Simulation summary

HSE06 predicts that Re substituting for Si in akimotoite (magnesium metasilicate) in R-3, No. 148 (sublattice concentration 1/8) has a substitution energy of 5.44 eV. PBEsol predicts that N substituting for C (site 2 of 3) in rhombohedral Al2C3Ti4V in R3m, No. 160 (sublattice concentration 1/12) has a substitution energy of -2.37 eV. HSE06 gives Nb substituting for Pt in Cu3Au-type Pt3V (sublattice concentration 1/24) (remark: doubtful: the cell isn't fully relaxed) a substitution energy of -0.19 eV. optB88-vdW predicts that Se substituting for Ge in chalcopyrite cadmium germanium phosphide (sublattice concentration 1/8) (remark: doubtful: it includes the strain energy of another functional's geometry) has a substitution energy of 2.15 eV. r2SCAN gives As substituting for Se (site 8 of 8) in triclinic ordered PbZnSe1.6Te0.4 in P1, No. 1 (sublattice concentration 1/16) a substitution energy of 1.81 eV. vdW-DF-cx gives Ag substituting for Zn in rhombohedral Mn3O7Zn in R-3, No. 148 (sublattice concentration 1/4) (remark: not the ground state; doubtful: it includes the strain energy of another functional's geometry) a substitution energy of 3.48 eV. r2SCAN gives Pb substituting for Sc in trigonal GaInN3Sc in P-3m1, No. 164 (sublattice concentration 1/8) a substitution energy of 7.57 eV. r2SCAN gives Zr substituting for Y in Y2Al3Si2 in C2/m (1 in 8) a substitution energy of 0.20 eV. PBEsol gives Ge substituting for Al (next to 1 As and 3 P) in Ga3Al3P5As in P2 (1 in 6) a substitution energy of 1.73 eV. PBEsol predicts that As substituting for Sn in rhombohedral Sb2SnTe4 in R-3m, No. 166 (sublattice concentration 1/4) (remark: doubtful: it includes the strain energy of another functional's geometry) has a substitution energy of 1.16 eV. PBEsol predicts that Fe substituting for vanadium in orthorhombic O5SrV2 in Pmmn, No. 59 (sublattice concentration 1/8) (remark: doubtful: it relaxed to a cell whose proportions differ from the given one's by over 8%) has a substitution energy of 3.03 eV. HSE06 predicts that Au substituting for Pd in hexagonal Al3PdZr2 in P6_3/mmc, No. 194 (sublattice concentration 1/6) has a substitution energy of 0.55 eV. HSE06 gives Sn substituting for Ge in chalcopyrite ZnGeAs2 in I-42d (1 in 8) (remark: doubtful: it includes the strain energy of another functional's geometry) a substitution energy of 0.00 eV. PBEsol gives Ni substituting for Fe in H2FePO5 in C2/c (1 in 4) (remark: not the ground state; doubtful: the cell isn't fully relaxed) a substitution energy of 1.38 eV. HSE06 predicts that Cd substituting for Ti in A15 PtTi3 (sublattice concentration 1/24) has a substitution energy of 0.95 eV. r2SCAN gives Si substituting for Al in cubic Ag7Al in Fm-3m, No. 225 (sublattice concentration 1/4) (remark: doubtful) a substitution energy of 1.03 eV. r2SCAN predicts that Ca substituting for Ba (6-fold site) in palmierite-type Ba3Nb2O8 in R-3m (1 in 12) has a substitution energy of 0.55 eV. r2SCAN+D3(BJ) gives Nb substituting for Hf (5-fold site) in monoclinic Hf3S4Te2 in C2/m, No. 12 (sublattice concentration 1/9) a substitution energy of 2.39 eV. r2SCAN+rVV10 gives Pd substituting for Ni (6-fold site) in orthorhombic La7Ni16 in Fmm2, No. 42 (sublattice concentration 1/32) a substitution energy of -0.72 eV. LDA gives Cd substituting for Ge in alpha-GeSe in Pnma (1 in 16) (remark: doubtful: it includes the strain energy of another functional's geometry) a substitution energy of 0.03 eV. r2SCAN predicts that Sb substituting for Se (site 4 of 5) in Hf4S2Se5Te in Pm (1 in 20) (remark: doubtful: it includes the strain energy of another functional's geometry) has a substitution energy of 2.98 eV. HSE06 gives Na substituting for Pd in B2 PdAl in Pm-3m (1 in 16) a substitution energy of 3.13 eV. HSE06 predicts that Nb substituting for Zr in cubic CrNi4Zr in F-43m, No. 216 (sublattice concentration 1/4) (remark: not the ground state; doubtful) has a substitution energy of 0.97 eV. rev-vdW-DF2 gives La substituting for Sc in cubic Ge6Ir7Sc4 in Im-3m, No. 229 (sublattice concentration 1/8) (remark: doubtful: it includes the strain energy of another functional's geometry) a substitution energy of 0.90 eV. r2SCAN+rVV10 gives Al substituting for As in trigonal AsBaSb in P3m1, No. 156 (sublattice concentration 1/9) (remark: doubtful: the cells may differ in a second way, such as a distortion that only some of them made, so their differences needn't come from the stated change) a substitution energy of 0.53 eV. rVV10 predicts that Sb substituting for S in rhombohedral FIrS in R3m, No. 160 (sublattice concentration 1/16) has a substitution energy of 1.40 eV. r2SCAN predicts that Mo substituting for Ti in TiCu4 in I4/m (1 in 6) has a substitution energy of 2.14 eV. PBEsol gives Cl substituting for Se in orthorhombic ordered HgS0.5Se0.25Te0.25 in Pmm2, No. 25 (sublattice concentration 1/4) a substitution energy of -0.23 eV. SG4 predicts that Hg substituting for Cd in orthorhombic Bi2Ca2Cd in Cmc2_1, No. 36 (sublattice concentration 1/6) (remark: doubtful: it includes the strain energy of another functional's geometry) has a substitution energy of 0.09 eV. HSE06 gives Bi substituting for As in rock-salt InAs in Fm-3m (1 in 16) (remark: doubtful: it includes the strain energy of another functional's geometry) a substitution energy of 0.52 eV. MACE-MPA-0 (machine-learned potential) gives Co substituting for Ga in wurtz-stannite AgCd2GaS4 (sublattice concentration 1/4) a substitution energy of 1.90 eV. HSE06 gives vanadium substituting for Mo (next to 2 N) in tetragonal CMo3N3Ta3 in P4mm, No. 99 (sublattice concentration 1/12) a substitution energy of -0.39 eV.